crystal & symmetry & case & functional & remark & result \\
\hline
LaHg₂Zn & Fm3̄m & - & DFT (PBEsol) & doubtful & density of states within about 0.2 eV of the Fermi level 0.375 states/eV per atom; mean Fermi velocity 9.555 10⁵ m/s \\
TiCoNi₂ & P4/mmm & +2% biaxial strain parallel to (001) & mBEEF & - & density of states within about 0.2 eV of the Fermi level 0.447 states/eV per atom; mean Fermi velocity 2.128 10⁵ m/s; spin polarisation near the Fermi level -88.38 %; largest spin moment on one atom 1.021 μB; energy relative to the unstrained cell 9.824 meV/atom; mean in-plane stress, positive in tension 6.061 GPa \\
AgAuNiSn & P3m1 & pressurized to 2.5 GPa & DFT (PBEsol) & - & density of states within about 0.2 eV of the Fermi level 0.403 states/eV per atom; mean Fermi velocity 5.847 10⁵ m/s \\
SnSi₄C & Imm2 & - & DFT (PBEsol) & - & density of states within about 0.2 eV of the Fermi level 0.243 states/eV per atom \\
Pd₇PbAs₂ & I4/mmm & - & DFT (LDA) & doubtful & density of states within about 0.2 eV of the Fermi level 0.426 states/eV per atom \\
Ru₄Cu₃Ag₂ & Imm2 & pressurized to 2 GPa & DFT (PBEsol) & - & density of states within about 0.2 eV of the Fermi level 0.923 states/eV per atom \\
MgAuP & P6₃/mmc & - & LDA (VWN) & - & density of states within about 0.2 eV of the Fermi level 0.214 states/eV per atom \\
CaRhCoP₂ & I4̄m2 & +1.5% biaxial strain parallel to (100) & DFT (PBEsol) & - & density of states within about 0.2 eV of the Fermi level 0.633 states/eV per atom; spin polarisation near the Fermi level 17.33 %; largest spin moment on one atom 0.491 μB; energy relative to the unstrained cell 4.905 meV/atom; mean in-plane stress, positive in tension 3.593 GPa \\
cobalt sulfarsenide (CoAsS) & Pmn2₁ & Pmn2₁ symmetry before optimization & DFT (PBEsol) & - & density of states within about 0.2 eV of the Fermi level 0.087 states/eV per atom; energy relative to the Pca21 structure 9.83 meV/atom \\
Sc₃O & P6₃22 & - & DFT (PBEsol) & - & density of states within about 0.2 eV of the Fermi level 1.414 states/eV per atom \\
IrGa₂Al₆ & P6̄2m & - & r2SCAN+rVV10 & - & density of states within about 0.2 eV of the Fermi level 0.274 states/eV per atom \\
Au₂CuIn & P4/mmm & - & r2SCAN+SOC & - & density of states within about 0.2 eV of the Fermi level 0.284 states/eV per atom; mean Fermi velocity 11.61 10⁵ m/s \\
PdGeS₄ & P2/m & - & DFT (LDA) & doubtful: it relaxed to a cell whose proportions differ from the given one's by over 8% & density of states within about 0.2 eV of the Fermi level 0.130 states/eV per atom \\
AuBi & I4/m & - & AM05 & - & density of states within about 0.2 eV of the Fermi level 0.425 states/eV per atom \\
RbGeO & I4/mmm & pressurized to 3 GPa & revTPSS & - & density of states within about 0.2 eV of the Fermi level 0.211 states/eV per atom \\
ZrPdGe2 & P4/nmm & on the lattice of ZrCoGe2 & DFT (LDA) & - & density of states within about 0.2 eV of the Fermi level 0.497 states/eV per atom \\
Mn₂Fe₃Co₂ & Cm & under +1.8% shear between [010] and [001] & HSE12 & - & density of states within about 0.2 eV of the Fermi level 0.219 states/eV per atom; spin polarisation near the Fermi level -15.25 %; largest spin moment on one atom 3.671 μB \\
Hf₄O₅ & I4/m & - & WC & - & density of states within about 0.2 eV of the Fermi level 0.330 states/eV per atom \\
UFe₂Si₂ & I4/mmm & - & LDA (VWN) & - & density of states within about 0.2 eV of the Fermi level 0.922 states/eV per atom; largest spin moment on one atom 0.000 μB \\
ZnY₂Pd₃ & P4/mmm & - & WC & doubtful: the k-mesh, or the interpolation on it, may be too coarse & density of states within about 0.2 eV of the Fermi level 0.498 states/eV per atom \\
IrCoCu₂Al₆ & P3m1 & under +6.75% shear between [0001] and [11̄00] & SCAN & - & density of states within about 0.2 eV of the Fermi level 0.250 states/eV per atom \\
PdAuSn₆ & R3̄ & - & rSCAN & - & density of states within about 0.2 eV of the Fermi level 0.409 states/eV per atom \\
Ti₂MoAl₃ & Cmmm & - & WC & - & density of states within about 0.2 eV of the Fermi level 0.684 states/eV per atom \\
BaPd₂Sb₂ & I4/mmm & ε_[100] = +2.4%, uniaxial & DFT (r2SCAN) & - & density of states within about 0.2 eV of the Fermi level 0.406 states/eV per atom; energy relative to the unstrained cell 4.249 meV/atom; uniaxial stress, positive in tension 2.305 GPa \\